Simulation summary

Co on the Sn site (Co_Sn) in rutile tin dioxide (charge -1, spin 2, about D2h symmetry, nucleus: Sn with 6 O at 2.03 to 2.09 Å, 3.68 Å from the atom with the most spin, mean of 4 alike) was studied in HSE06 hybrid DFT (remark: the isotropic part lacks core polarization), where its isotropic component of the tin-119 hyperfine tensor equals -2.23 MHz and its ¹¹⁹Sn dipolar hyperfine coupling T (A∥ = a_iso + 2T) equals -1.05 MHz.